Within LDA, a (100)-cut slab of NiPt intermetallic (roughly 9 Å in thickness, a {111} face of the cubic parent, outermost platinum substituted with copper) is found to have a work function of 5.2 eV. A 2D sheet of ZnSiCS was studied in PBE (remark: doubtful), where its work function equals 4.0 eV. Within PBEsol, a (001)-oriented surface of tungsten molybdenum silicide (WMo2Si6) (C222) (13.2 Å thick film) is found to have a work function of 4.3 eV. Within PBE, the (001) surface of CoPdSi2 (P21) (4.7 Å film) is found to have a work function of 4.7 eV. The (110) surface of Li3Cd (Fm-3m) (11.6 Å film) was studied in LDA, where its work function equals 3.1 eV. Within r2SCAN+rVV10, a (100)-cut slab of strontium tin phosphide (SrSnP) (approximately 9 Å thick, indexed in the ordered unit cell, with Sb on the outermost Sn sites) is found to have a work function of 3.8 eV. A (001)-oriented surface of silver iron arsenide (AgFeAs) (P4/nmm) (18.0 Å thick film) was studied in PBE (remark: doubtful), where its work function equals 3.6 eV. A (100)-oriented surface of cobalt nickel silicide (CoNi2Si6) (Immm) (5.7 Å thick film) was studied in LDA, where its work function equals 5.0 eV. Within r²SCAN, a (0001) film of Ag (about 10 Å thick) is found to have a work function of 4.4 eV. A (100)-oriented surface of Zr2Si (dizirconium silicide) (I4/mcm) (6.6 Å thick film) was studied in LDA, where its work function equals 3.0 eV. A (110)-oriented surface of LiAg2Cd intermetallic (Fm-3m) (9.1 Å thick film) was studied in PBEsol, where its work function equals 4.0 eV. a hcp elemental ruthenium(0001) slab (17.2 Å thick film) was studied in LDA, where its work function equals 5.1 eV. Experimentally, it has a work function of 5.52 eV (single crystal, (0001) face, photoemission). A (001)-oriented surface of barium bismuth antimonide (Ba2BiSb2) (Immm) (15.0 Å thick film) was studied in PBE, where its work function equals 1.5 eV. Within PBE, a (010)-oriented surface of HfTa3 intermetallic (Cmmm) (7.1 Å thick film) is found to have a work function of 4.6 eV. The (001) surface of orthorhombic PtSi (Pnma) (14.8 Å film) was studied in LDA, where its work function equals 4.9 eV. Experiment gives PtSi (Pnma) a work function of 4.97 eV. Within r2SCAN+D4, an alpha′-Ag3In(111) slab (Pm-3m) (9.8 Å thick film) is found to have a work function of 4.4 eV. Within PBEsol, a (100)-oriented surface of cerium cobalt silicide (CeCo2Si2) (I4/mmm) (3.9 Å thick film) is found to have a work function of 4.0 eV. Within r2SCAN+SOC, the (11-20) surface of SrPtZnGa (R3m) (4.4 Å film) is found to have a work function of 2.9 eV. A sheet of Sn3H (with Br for the outermost H) was studied in HSE06+D3(BJ), where its work function equals 6.0 eV. Within PBE, a (010)-oriented surface of TiSi (titanium monosilicide) (Cmmm) (10.2 Å thick film) is found to have a work function of 3.7 eV. Within PBEsol+D3(BJ), a 2D sheet of orthorhombic argentic fluoride (2 monolayers) is found to have a work function of 6.9 eV. Within PBEsol, a 2D sheet of NbS2 (niobium(IV) sulfide) is found to have a work function of 5.4 eV. A (100)-oriented surface of hafnium titanium nitride (HfTiN) (Pmn21) (7.9 Å thick film) was studied in PBE, where its work function equals 3.2 eV. Within PBEsol, a (010)-oriented surface of NiAl3 (nickel trialuminide) (Pnma) (11.0 Å thick film) is found to have a work function of 3.9 eV.